DFT results

When tetragonal lithium aluminum sulfide (LiAlS$_{2}$) (P$\bar{4}$m2) is calculated with GAM, the atomic volume is 19.9 A^3/atom.
When tetragonal Ba-Sr-Ca-Cu compound BaSrCa$_{2}$Cu (P4/mmm) is calculated with DFT-r2SCAN, the atomic volume is 42.3 A^3/atom.
When triclinic Ta-Nb compound Ta$_{4}$Nb (P$\bar{1}$) is calculated with DFT-r2SCAN, the atomic volume is 18.1 A^3/atom.
When LaCo2SiGe (I4mm) is calculated with r²SCAN+rVV10, the atomic volume is 16.3 A^3/atom.
When orthorhombic zirconium titanium cobalt germanide (ZrTi$_{2}$Co$_{6}$Ge$_{3}$) (Immm) is calculated with DFT-r2SCAN, the atomic volume is 12.7 A^3/atom.
When Mg4RhAg (P4/mmm) is calculated with MACE-MPA-0 (machine-learned potential), the atomic volume is 18.2 A^3/atom.
We ran DFT-HSE06 on tetragonal tungsten molybdenum boride (W$_{2}$MoB$_{2}$) (P4/mbm) and found that its atomic volume is 11.3 A^3/atom.
When NaSrInF6 (P312) (at 7.5 GPa) is calculated with MACE-MPA-0 (machine-learned potential), the atomic volume is 14.7 A^3/atom.
We ran MACE-MPA-0+D3(BJ) (machine-learned potential) on rhombohedral HfSn$_{2}$S$_{3}$Se$_{3}$ (R3) and found that its atomic volume is 23.9 A^3/atom.
We ran AM05 on hexagonal Sc-Ir-Sn compound Sc$_{3}$Ir$_{2}$Sn$_{3}$ (P$\bar{6}$2m) and found that its atomic volume is 19.3 A^3/atom.
When tetragonal tantalum germanide (Ta$_{2}$Ge) (I4/mcm) is calculated with PET-OMAD-S (machine-learned potential), the atomic volume is 16.5 A^3/atom.
When trigonal Ga$_{8}$TeSe$_{7}$ (P3m1) is calculated with PET-MAD-S 1.6+D3(BJ) (machine-learned potential), the atomic volume is 25.1 A^3/atom.
When In6N2AsPSb2 (Cm) is calculated with DFT-PBEsol, the atomic volume is 24.9 A^3/atom.
We ran rigid-ion Morse (force field) on Li2ZrO3 (Cmmm) and found that its atomic volume is 11.0 A^3/atom.
When triclinic Hf-Pt-Zn-Hg compound Hf$_{4}$Pt$_{4}$ZnHg$_{3}$ (P$\bar{1}$) is calculated with DFT-r2SCAN, the atomic volume is 18.4 A^3/atom.
We ran PET-MAD-S 1.6 (machine-learned potential) on BaY (P63/mmc) and found that its atomic volume is 41.2 A^3/atom.
When MgGaAlS3Te (P1) is calculated with PBEsol+D3, the atomic volume is 23.6 A^3/atom.
We ran DFT-r2SCAN on cubic barium ruthenium zinc oxide (Ba$_{2}$RuZnO$_{6}$) (Fm$\bar{3}$m) (-2% [111] uniaxial strain) (remark: not the ground state) and found that its atomic volume is 13.0 A^3/atom.
When HfW3 (P4/mmm) is calculated with DFT-PBEsol, the atomic volume is 16.5 A^3/atom.
When Mg3ZnSe4 (Amm2) (+2% biaxial strain in the (010) plane) is calculated with DFT-r2SCAN, the atomic volume is 27.0 A^3/atom.
We ran OFR2 on tetragonal La-Cu-Zn-Ga compound LaCuZnGa$_{2}$ (I$\bar{4}$m2) and found that its atomic volume is 18.4 A^3/atom.
When YLuPBiO8 (I-4m2) is calculated with r²SCAN+D3(BJ), the atomic volume is 13.5 A^3/atom.
When YNbN2 (P63/mmc) (+1.5% biaxial strain in the (0001) plane) is calculated with DFT-HSE06, the atomic volume is 12.3 A^3/atom.
We ran DFT (LDA) on rhombohedral magnesium scandium tin oxide (MgSc$_{2}$SnO$_{6}$) (R3) (at a pressure of 8 GPa) and found that its atomic volume is 10.7 A^3/atom.
We ran HSE06+D3(BJ) on monoclinic AsTeCl (C2/m) and found that its atomic volume is 25.6 A^3/atom.
When InScGaY2N5 (Cm) is calculated with DFT-PBEsol, the atomic volume is 15.2 A^3/atom.
When monoclinic yttrium aluminum indium oxide (Y$_{2}$AlInO$_{6}$) (Cm) (-2% biaxial strain parallel to (100)) is calculated with DFT-HSE06, the atomic volume is 12.4 A^3/atom.
We ran DFT-PBEsol on Si5C (P3m1) (at 2 GPa) and found that its atomic volume is 16.2 A^3/atom.
When CaAl2Si2-type BaMg$_{2}$As$_{2}$ is calculated with DFT (LDA), the atomic volume is 25.9 A^3/atom.
When rhombohedral scandium indium aluminum nitride (ScIn$_{2}$AlN$_{4}$) (R3m) is calculated with PET-MAD-S 1.6+D3(BJ) (machine-learned potential), the atomic volume is 11.0 A^3/atom.
We ran r²SCAN+D3(BJ)-ATM on tetragonal LaNaOSe (P4/nmm) and found that its atomic volume is 21.0 A^3/atom.
When hexagonal Ta-Rh-Fe compound TaRhFe (P6$_{3}$/mmc) is calculated with DFT-PBEsol, the atomic volume is 13.5 A^3/atom.